DFT results

[r2SCAN+rVV10] organosilicate glass (SiCOH) with CH3/Si = 2/3 (Si27C18O45H54 model), reaction Si-CH3 + H2O → Si-OH + CH4 of one molecule with one Si-CH3 bond, at one 1.83 Å bond picked as typical, with the attacked Si bonded to 3 O and 1 C, and the leaving C to 3 H and 1 Si at angles of 108°, 111° and 113° to the bond (remark: the glass is a bond-switching model): calculated gap of the cell at Γ (before the molecule comes) = 6.23 eV, calculated gap of the cell at Γ (with the molecule beside it, before it reacts) = 5.83 eV, calculated gap of the cell at Γ (at the transition state) = 5.79 eV, calculated gap of the cell at Γ (in the product) = 6.21 eV
[r2SCAN+rVV10] amorphous phosphosilicate with a 1:8 phosphorus-to-silicon atom ratio (represented by Si32P4O74), reaction P-O + H2 → P-H + H-O of one molecule with one P-O bond, at one 1.55 Å bond picked for a low transition state, with the attacked P bonded to 4 O, and the leaving O to 1 P and 1 Si at an angle of 147° to the bond (remark: the glass is a bond-switching model): calculated gap of the cell at Γ (before the molecule comes) = 5.77 eV, calculated gap of the cell at Γ (with the molecule beside it, before it reacts) = 5.82 eV, calculated gap of the cell at Γ (in the product) = 5.87 eV
[PBE0-D3(BJ) on r2SCAN+rVV10 geometries] amorphous SiOCN with 11% H (modelled as Si40O40N18C10H14), reaction Si-N + H2 → Si-H + H-N of one molecule with one Si-N bond, at one 1.73 Å bond picked for a low transition state, with the attacked Si bonded to 2 O, 1 N and 1 C, and the leaving N to 3 Si at angles of 107° and 135° to the bond (remark: the glass is a bond-switching model; the attacked bond doesn't fully break): calculated gap of the cell at Γ (in the product) = 6.66 eV
[PBE0-D3(BJ) on r2SCAN+rVV10 geometries] Y2O3 with an amorphous structure, reaction Y-O + H2O → Y-OH + H-O of one molecule with one Y-O bond, at one 2.18 Å bond picked as typical, with the attacked Y bonded to 6 O, and the leaving O to 5 Y at angles of 85°, 103°, 118° and 150° to the bond (remark: a learned potential made the glass; the molecule falls apart with no barrier; the attacked bond doesn't fully break): calculated gap of the cell at Γ (in the product) = 6.15 eV
[PBE0-D3(BJ) on r2SCAN+rVV10 geometries] MgSiO3 with an amorphous structure, reaction Si-O + H2O → Si-OH + H-O of one molecule with one Si-O bond, at one 1.62 Å bond picked as typical, with the attacked Si bonded to 4 O, and the leaving O to 1 Si and 2 Mg at angles of 98° and 130° to the bond (remark: a learned potential made the glass): calculated gap of the cell at Γ (before the molecule comes) = 6.43 eV, calculated gap of the cell at Γ (with the molecule beside it, before it reacts) = 6.57 eV
[PBE0-D3(BJ) on r2SCAN+rVV10 geometries] Hf2Si2O5N2 with an amorphous structure, reaction Si-N + H2O → Si-OH + H-N of one molecule with one Si-N bond, at one 1.7 Å bond picked as typical, with the attacked Si bonded to 2 O and 2 N, and the leaving N to 3 Si at angles of 122° and 123° to the bond (remark: a learned potential made the glass; the attacked bond doesn't fully break): calculated gap of the cell at Γ (in the product) = 4.98 eV
[PBE0-D3(BJ) on r2SCAN+rVV10 geometries] silicon-rich hydrogenated amorphous silicon nitride (SiN:H) with 13% H (modelled as Si52N56H16), reaction Si-Si + HF → Si-F + H-Si of one molecule with one Si-Si bond, at one 2.34 Å bond picked as typical, with the attacked Si bonded to 3 N and 1 Si, and the leaving Si to 3 N and 1 Si at angles of 94°, 101° and 129° to the bond (remark: the glass is a bond-switching model; the highest of 2 saddles): calculated gap of the cell at Γ (at the transition state) = 3.96 eV
[PBE0-D3(BJ) on r2SCAN+rVV10 geometries] a-SiOₓ (x = 1.75, Si40O70 model), reaction Si-Si + HF → Si-F + H-Si of one molecule with one Si-Si bond, at one 2.32 Å bond picked as typical, with the attacked Si bonded to 3 O and 1 Si, and the leaving Si to 2 O and 2 Si at angles of 106°, 106° and 117° to the bond (remark: the glass is a bond-switching model): calculated gap of the cell at Γ (before the molecule comes) = 6.75 eV, calculated gap of the cell at Γ (with the molecule beside it, before it reacts) = 6.82 eV, calculated gap of the cell at Γ (at the transition state) = 6.62 eV, calculated gap of the cell at Γ (in the product) = 7.31 eV
[r2SCAN+rVV10] SiBCN (amorphous, 8 at% H, model formula Si28B24N54C8H10), reaction B-C + HF → B-F + H-C of one molecule with one B-C bond, at one 1.78 Å bond picked as typical, with the attacked B bonded to 3 N and 1 C, and the leaving C to 3 B and 1 Si at angles of 81°, 94° and 122° to the bond (remark: the glass is a bond-switching model; this glass's gap and easiest reactions may be those of defects; the molecule splits at another bond first): calculated gap of the cell at Γ (in the product) = 2.27 eV
[r2SCAN+rVV10] borophosphosilicate glass (Si28B6P4O75, B:P:Si = 3:2:14), reaction B-O + H2O → B-OH + H-O of one molecule with one B-O bond, at one 1.38 Å bond picked as typical, with the attacked B bonded to 3 O, and the leaving O to 1 B and 1 P at an angle of 142° to the bond (remark: the glass is a bond-switching model): calculated gap of the cell at Γ (before the molecule comes) = 5.78 eV, calculated gap of the cell at Γ (with the molecule beside it, before it reacts) = 5.71 eV, calculated gap of the cell at Γ (at the transition state) = 5.33 eV, calculated gap of the cell at Γ (in the product) = 5.72 eV
[PBE0-D3(BJ) on r2SCAN+rVV10 geometries] hydrogenated amorphous silicon carbide (SiC:H) with 42% H (modelled as Si40C44H60), reaction Si-CH3 + HCl → Si-Cl + CH4 of one molecule with one Si-CH3 bond, at one 1.89 Å bond picked as typical, with the attacked Si bonded to 3 C and 1 Si, and the leaving C to 3 H and 1 Si at angles of 107°, 107° and 119° to the bond (remark: the glass is a bond-switching model; the highest of 2 saddles): calculated gap of the cell at Γ (at the transition state) = 3.96 eV
[PBE0-D3(BJ) on r2SCAN+rVV10 geometries] amorphous ZrSiO4, reaction Si-O + H2O → Si-OH + H-O of one molecule with one Si-O bond, at one 1.64 Å bond picked for a low transition state, with the attacked Si bonded to 4 O, and the leaving O to 1 Si and 2 Zr at angles of 100° and 137° to the bond (remark: a learned potential made the glass; the highest of 2 saddles; the attacked bond doesn't fully break): calculated gap of the cell at Γ (at the transition state) = 6.05 eV